Computed values

r²SCAN-L run on tetragonal Sn2Mo [I4/mcm, #140], tin-site cadmium (Cd_Sn), 1/16 substitution (remark: doubtful: it includes the strain energy of another functional's geometry) finished: energy of substitution = 0.79 eV
PET-OMat-S+D3(BJ) (machine-learned potential) run on orthorhombic ordered Hf0.5Zr0.5PdGe [Pmn21, #31] finished: volume per atom = 16.6 Å³ per atom
rev-vdW-DF2 run on tetragonal Bi4Ag3YBa2 [P-4m2, #115], neutral yttrium-on-barium antisite (Y_Ba), 30-atom simulation cell finished: electronic density of states near the Fermi level (within about 0.4 eV) = 0.425 states/eV per atom
DFT-PBEsol run on orthorhombic Al3Ta5 [Fmmm, #69], neutral boron interstitial defect (B_i), aluminum-rich, 32 atoms/cell finished: defect formation energy = 0.20 eV
HISS run on monoclinic ordered In0.6Ga0.4As0.8Sb0.2 [Cm, #8], (010) slab, film 6.4 angstroms in thickness finished: electron affinity = 4.39 eV
DFT-PBEsol run on tetragonal TaTi4N4 [I4/m, #87], (100) slab, film 10.0 angstroms in thickness finished: E_vac − E_F = 3.04 eV
hybrid DFT (HSE06) run on hexagonal Al3N2As [P63mc, #186], neutral hydrogen interstitial defect (H_i), 48-atom simulation cell finished: electronic density of states near the Fermi level (within about 0.4 eV) = 0.055 states/eV per atom
DFT (r2SCAN) run on rhombohedral AlFe8Ti3 [R3m, #160], neutral vacant titanium site (Va_Ti) (next to 12 Fe and 4 Ti), 36-atom simulation cell (remark: doubtful) finished: spin polarization ratio near the Fermi energy = -1.21 %, total spin magnetic moment of the cell = 38.8 μB, maximum site-projected spin moment = 2.193 μB
r²SCAN+rVV10 run on tetragonal Bi5SnIn2Ni4 [P-42m, #111] finished: formation energy per atom = 0.03 eV/atom
DFT (r2SCAN) run on wurtzite-derived Mg2PN3, magnesium-site yttrium (Y_Mg), 1/16 substitution (remark: doubtful: differences from other cells or methods may come from unequal k-meshes, smearings or other settings) finished: maximum site-projected spin moment = 0.222 μB
r²SCAN+D4+SOC run on trigonal Ag2Au7 [P-31m, #162] finished: calculated E_gap = 0.00 eV
mTASK run on monoclinic Sc2YN3 [P21/m, #11], (100) slab, film 16.9 angstroms in thickness finished: valence band maximum below the vacuum level = 2.02 eV